According to r²SCAN, the diamond(001)–Au interface has a specific interfacial energy of 4.32 J/m².

According to r²SCAN, the 4H-SiC(000-1)–Sc<sub>3</sub>In interface has a specific interfacial energy of 0.41 J/m².

At the r²SCAN level, Zr3Cu4Si2 on GaN(0001) shows a specific interfacial energy of -0.42 J/m².

According to r²SCAN, the CdSe(000-1)–Mo interface has a specific interfacial energy of 1.11 J/m².

According to r²SCAN, the c-BN(110)–Au interface has a specific interfacial energy of 3.76 J/m².

At the r²SCAN level, the AlGaN<sub>2</sub>(000-1)–TaRh<sub>3</sub> interface shows a specific interfacial energy of 1.96 J/m².

According to r²SCAN, the AlN(000-1)–Ti interface has a specific interfacial energy of -0.97 J/m².

According to r²SCAN, the ZnO(0001)–Ta interface has a specific interfacial energy of -3.15 J/m².

According to r²SCAN, the ZnO(000-1)–Zr<sub>3</sub>In interface has a specific interfacial energy of -4.43 J/m².

At the r²SCAN level, the 6H-SiC(0001)–LaTe interface shows a specific interfacial energy of 1.88 J/m².

According to r²SCAN, Sc5Sn3 on ZnO(0001) has a specific interfacial energy of -4.44 J/m².

According to r²SCAN, the BP(001)–Ta<sub>2</sub>B interface has a specific interfacial energy of 1.82 J/m².

At the r²SCAN level, the ZnTe(001)–PtGa<sub>2</sub> interface shows a specific interfacial energy of 0.75 J/m².

At the r²SCAN level, the diamond(111)–V<sub>2</sub>B<sub>3</sub> interface shows a specific interfacial energy of 3.90 J/m².

At the r²SCAN level, the 3C-SiC(110)–ScAu interface shows a specific interfacial energy of 1.60 J/m².

At the r²SCAN level, the GaN(000-1)–HfB<sub>2</sub> interface shows a specific interfacial energy of 0.11 J/m².

At the r²SCAN level, the diamond(001)–TiCu<sub>2</sub>Al interface shows a specific interfacial energy of 3.51 J/m².

At the r²SCAN level, the AlGaAs<sub>2</sub>(001)–SrSi interface shows a specific interfacial energy of -0.56 J/m².

At the r²SCAN level, the β-Ga<sub>2</sub>O<sub>3</sub>(100)–TaNi<sub>2</sub>Ga interface shows a specific interfacial energy of 0.97 J/m².

According to r²SCAN, the GaP(110)–PtSi interface has a specific interfacial energy of 0.71 J/m².

According to r²SCAN, the Si(111)–Ni<sub>2</sub>Si interface, with Zr segregation has a specific interfacial energy of 0.33 J/m².

At the r²SCAN level, the InAlP<sub>2</sub>(110)–ErSi interface shows a specific interfacial energy of -0.41 J/m².

At the r²SCAN level, the c-BN(001)–Sc<sub>2</sub>Sb interface shows a specific interfacial energy of 0.80 J/m².

At the r²SCAN level, the AlN(000-1)–NbIr<sub>3</sub> interface shows a specific interfacial energy of 2.55 J/m².

According to r²SCAN, CuGa2 on GaSb(110) has a specific interfacial energy of 0.70 J/m².

At the r²SCAN level, ScRe2 on H-terminated diamond(111) shows a specific interfacial energy of 1.37 J/m².

According to r²SCAN, the GaSb(110)–MoIr interface has a specific interfacial energy of 1.03 J/m².

According to r²SCAN, the InGaP<sub>2</sub>(110)–Nb<sub>3</sub>Os interface has a specific interfacial energy of 0.57 J/m².

At the r²SCAN level, Cu/Pb shows a γ<sub>int</sub> of 0.447 J/m² and a separation work per unit interface area of 1.421 J/m².

According to r²SCAN, the 6H-SiC(000-1)–Y interface has a specific interfacial energy of 0.68 J/m².

According to r²SCAN, the ZnO(0001)–YSb interface has a specific interfacial energy of -2.36 J/m².

At the r²SCAN level, the InP(110)–Pt interface shows a specific interfacial energy of -1.20 J/m².